First-principles data

Ge2STe (Cm), +2.4% uniaxial strain along [100], other dimensions held / GGA-PBEsol (remark: doubtful) / directionally averaged hole effective mass (harmonic mean) 0.099 m₀
trigonal YAl3N4 (P3m1) / r²SCAN / directionally averaged hole effective mass (harmonic mean) 0.822 m₀
monoclinic ScGaAl2N4 (Pm) / GGA-PBEsol (remark: doubtful) / directionally averaged hole effective mass (harmonic mean) 1.481 m₀
W3MoTe8 (Pmm2), +3% biaxial strain in the (010) plane / GGA-PBE / directionally averaged hole effective mass (harmonic mean) 1.036 m₀
orthorhombic GaAl6SbAs6 (Imm2) / GGA-PBE (remark: doubtful) / directionally averaged hole effective mass (harmonic mean) 0.220 m₀
rhombohedral SnSi5C4Ge2 (R3) / LDA / directionally averaged hole effective mass (harmonic mean) 0.410 m₀
orthorhombic Fe2TiO5 (Cmc21), under uniaxial strain of +1.5% in the [100] direction / GGA-PBE / directionally averaged hole effective mass (harmonic mean) 1.501 m₀ / highest spin magnetic moment among all atomic sites 3.870 μB / energy relative to the unstrained structure 1.146 meV/atom / applied uniaxial stress (σ > 0 for tension) 2.176 GPa
LaTaO4 (P2/c), +6.75% shear strain between [001] and [010] / GGA-PBE / directionally averaged hole effective mass (harmonic mean) 2.012 m₀ / energy relative to the unstrained structure 12.70 meV/atom / τ_shear 4.255 GPa
alpha-Al2O3 (R-3c), -1.2% biaxial strain in the (0001) plane / LAK (remark: doubtful) / directionally averaged hole effective mass (harmonic mean) 1.380 m₀
rhombohedral SnGe4STe4 (R3m), under uniaxial strain of +1% in the [11-20] direction / rev-vdW-DF2 (remark: doubtful) / directionally averaged hole effective mass (harmonic mean) 0.192 m₀
monoclinic Cu2InAlO4 (P2/m) / r²SCAN / directionally averaged hole effective mass (harmonic mean) 1.160 m₀
hexagonal CdTe, -1% (0001) biaxial strain / GGA-PBEsol / directionally averaged hole effective mass (harmonic mean) 0.168 m₀ / energy relative to the unstrained structure 1.629 meV/atom / mean biaxial stress (tension positive) -0.759 GPa [experiment: unstrained CdTe (F-43m): hole mass 0.72 m_e]
rhombohedral RbLiTa2O6 (R32), at 5 GPa / GLLB-SC / directionally averaged hole effective mass (harmonic mean) 2.105 m₀
SnSi3O8 (Immm) / GGA-PBEsol / directionally averaged hole effective mass (harmonic mean) 1.317 m₀ / energy relative to the Cmmm ordering 10.88 meV/atom
trigonal Sc2InN3 (P-3m1) / GGA-PBEsol / directionally averaged hole effective mass (harmonic mean) 0.423 m₀
tetragonal HgBr (I4/mmm), under uniaxial strain of +1.6% in the [100] direction / r²SCAN / directionally averaged hole effective mass (harmonic mean) 0.719 m₀
GaAl5PAs5 (Cm) / GGA-PBEsol / directionally averaged hole effective mass (harmonic mean) 0.222 m₀
rhombohedral Pb3HgSe4 (R-3m) / GGA-PBE / directionally averaged hole effective mass (harmonic mean) 0.599 m₀
rhombohedral SnZnSSe (R3m) / GGA-PBEsol / directionally averaged hole effective mass (harmonic mean) 0.214 m₀
orthorhombic In2GaAlP4 (Pmm2) / GGA-PBE / directionally averaged hole effective mass (harmonic mean) 0.198 m₀ / G_VRH 38.68 GPa / modulus of elasticity (Hill average) 97.73 GPa / isotropic Poisson ratio (VRH) 0.263 / Vickers hardness (empirical model) 5.841 GPa
monoclinic Y2TaNbO8 (C2), -1% (001) biaxial strain / GGA-PBE / directionally averaged hole effective mass (harmonic mean) 1.861 m₀
orthorhombic Be3ZnO4 (Amm2) / PBE+U / directionally averaged hole effective mass (harmonic mean) 1.329 m₀
monoclinic NaCrO2 (C2/m), -1.5% (001) biaxial strain / GGA-PBEsol / directionally averaged hole effective mass (harmonic mean) 2.261 m₀ / highest spin magnetic moment among all atomic sites 2.651 μB / energy relative to the unstrained structure 4.538 meV/atom / mean biaxial stress (tension positive) -4.646 GPa
orthorhombic BaSrZr2O6 (Amm2), under +1.5% shear between [010] and [001] / GGA-PBEsol (remark: doubtful) / directionally averaged hole effective mass (harmonic mean) 1.432 m₀
hexagonal Sc2YAlO6 (P-6m2) / mBJ (remark: doubtful) / directionally averaged hole effective mass (harmonic mean) 3.506 m₀
monoclinic La2Y3LuO9 (Cm), -1% (100) biaxial strain / GGA-PBE (remark: doubtful) / directionally averaged hole effective mass (harmonic mean) 5.497 m₀
tetragonal BaCaHfTiO6 (I-4), at 10 GPa / LDA / directionally averaged hole effective mass (harmonic mean) 1.177 m₀
orthorhombic Ta3NbO10 (Amm2), -1.2% (001) biaxial strain / GGA-PBEsol (remark: doubtful) / directionally averaged hole effective mass (harmonic mean) 6.509 m₀
monoclinic Ge4S2SeTe (Pm), +2% (001) biaxial strain / LDA / directionally averaged hole effective mass (harmonic mean) 0.390 m₀ / mean biaxial stress (tension positive) 1.929 GPa
hexagonal B2NP (P-6m2) / r2SCAN+D3(BJ) / directionally averaged hole effective mass (harmonic mean) 0.117 m₀
RbLaF4 (R-3m), -0.8% biaxial strain in the (0001) plane / LDA (remark: doubtful) / directionally averaged hole effective mass (harmonic mean) 3.268 m₀
orthorhombic SiSe2, (100) biaxial strain, ε∥ = +1%, ε⊥ = 0 / r2SCAN+rVV10 / directionally averaged hole effective mass (harmonic mean) 1.310 m₀